Simulation summary

We ran HSE06 ΔSCF on r²SCAN+rVV10 geometries on an F atom (bonded to 2 Ti of the surface) of reacted NF3 (split into NO (with O from the slab, with no bond to the surface) and 3 × F (on Ti)) on pristine (101) facet of anatase TiO$_{2}$ (coverage 0.86 per nm²) (remark: not checked against measurements; other products may be lower) and found that its F 1s XPS chemical shift referenced to the F atom bonded to N in the free NF$_{3}$ molecule is -4.28 eV.

We ran HSE06 ΔSCF on r²SCAN+rVV10 geometries on an F atom (in F5Mo; bonded to Mo, and to 2 La of the surface; F-Mo 2.07 Å, F-surface La 2.70 to 2.71 Å) of reacted MoF6 (split into F5MoO (with O from the slab, on La) and F (on La)) on unfunctionalized (0001) face of hexagonal La$_{2}$O$_{3}$ (coverage 0.83 per nm²) (remark: not checked against measurements; other products may be lower; a little less sure, as it converged slowly) and found that its F 1s XPS chemical shift referenced to the F atom bonded to Mo in the free MoF$_{6}$ molecule is -3.41 eV.

We ran r²SCAN ΔSCF on r²SCAN+rVV10 geometries on an F atom (in C5HF6O2; bonded to C; F-C 1.34 Å; one of 3 alike) of reacted hexafluoroacetylacetone (enol) (split into C5HF6O2 (on Hf) and H (on O)) on bare ($\bar{1}$11) surface of monoclinic HfO$_{2}$ (coverage 0.76 per nm²) (remark: not checked against measurements; other products may be lower) and found that its core-level F 1s binding-energy shift (relative to F bonded to C in gaseous Hhfac, F-C 1.35 Å) is -0.92 eV, its initial-state part of the F 1s shift (relative to F bonded to C in gaseous Hhfac, F-C 1.35 Å) is 0.08 eV and its final-state (screening) part of the F 1s shift (relative to F bonded to C in gaseous Hhfac, F-C 1.35 Å) is -1.00 eV.

We ran PBEsol ΔSCF on r²SCAN+rVV10 geometries on an F atom (in F4Mo; bonded to Mo, and to Al of the surface; F-Mo 2.24 Å, F-surface Al 1.78 Å) of reacted MoF6 (split into F4Mo (on Al and N) and 2 × F (on Al)) on bare AlN(10-10) (coverage 1.08 per nm²) (remark: not checked against measurements; other products may be lower) and found that its F 1s XPS chemical shift referenced to the F atom bonded to Mo in the free MoF$_{6}$ molecule is -2.72 eV.